| formula | space group | system | theory | remark | result |
|---|---|---|---|---|---|
| CaLa2Ir | - | slab cut parallel to the (11-20) plane, thickness t ≈ 8 Å (ordered-cell indices), Y substitution at the outermost Ca sites | DFT (r2SCAN) | - | density of states within about 0.2 eV of the Fermi level 0.934 states/eV per atom; spin polarisation near the Fermi level 7.26 %; largest spin moment on one atom 0.740 μB |
| Y2NO | R-3m | - | DFT (PBEsol) | - | density of states within about 0.2 eV of the Fermi level 0.241 states/eV per atom; mean Fermi velocity 7.990 10⁵ m/s; shear modulus (Hill average) 112.9 GPa; Young's modulus (Hill average) 276.4 GPa; elastic constant C11 319.4 GPa; elastic constant C12 86.95 GPa |
| L12 MnPd3 | Pm-3m | (111) surface, 8.9 Å film | HISS | doubtful | density of states within about 0.2 eV of the Fermi level 0.340 states/eV per atom; spin polarisation near the Fermi level -32.41 % |
| (100) TaNi7As2 surface | I4/mmm, #139 | d_slab = 5.5 Å | hybrid DFT (HSE06) | - | density of states within about 0.2 eV of the Fermi level 0.547 states/eV per atom |
| LaYBi | P4/nmm | - | DFT (PBEsol) | - | density of states within about 0.2 eV of the Fermi level 1.035 states/eV per atom; shear modulus (Hill average) 29.82 GPa; Young's modulus (Hill average) 76.06 GPa; elastic constant C11 88.12 GPa; elastic constant C12 49.72 GPa; elastic constant C13 28.15 GPa |
| (11-20) Ti2PtNiAl2 surface | P-6m2, #187 | d_slab = 4.3 Å | DFT (r2SCAN) | - | density of states within about 0.2 eV of the Fermi level 1.083 states/eV per atom |
| (101) ordered NbW0.2Mo0.8 surface | P4/mmm, #123 | d_slab = 12.5 Å | DFT (PBEsol) | doubtful | density of states within about 0.2 eV of the Fermi level 0.908 states/eV per atom |
| (100) Sr2Pd2Al surface | Fdd2, #43 | d_slab = 7.7 Å | optB88-vdW | - | density of states within about 0.2 eV of the Fermi level 0.715 states/eV per atom |
| KPtF6 | R-3 | (11-20) surface, 11.2 Å film | DFT (PBEsol) | - | density of states within about 0.2 eV of the Fermi level 1.528 states/eV per atom |
| Sr4Cu2Al3 | C2/m | - | DFT (r2SCAN) | - | density of states within about 0.2 eV of the Fermi level 0.620 states/eV per atom; shear modulus (Hill average) 17.51 GPa; Young's modulus (Hill average) 44.05 GPa; Poisson's ratio (Hill average) 0.258; longitudinal speed of sound in a polycrystal 3.841 km/s; transverse speed of sound in a polycrystal 2.194 km/s |
| (110) Pt4PdZn5 surface | P4/mmm, #123 | d_slab = 6.0 Å | DFT-LDA | doubtful | density of states within about 0.2 eV of the Fermi level 0.302 states/eV per atom |
| Pb2CdSSe2 | I4mm, #107 | - | DFT-LDA | - | density of states within about 0.2 eV of the Fermi level 0.087 states/eV per atom |
| La3RhAg2In3 | P-62m | (10-10) surface, 13.0 Å film | r2SCAN+SOC | - | density of states within about 0.2 eV of the Fermi level 0.818 states/eV per atom |
| SrPdAuSi2 | I-4m2 | (100) surface, 4.3 Å film | DFT (PBEsol) | doubtful | density of states within about 0.2 eV of the Fermi level 0.523 states/eV per atom |
| L12 TaRh3 | Pm-3m | (111) surface, 13.3 Å film | WC+SOC | - | density of states within about 0.2 eV of the Fermi level 0.813 states/eV per atom |
| LuSn2 | Cmcm | (001) surface, 10.6 Å film | DFT (r2SCAN) | - | density of states within about 0.2 eV of the Fermi level 0.556 states/eV per atom |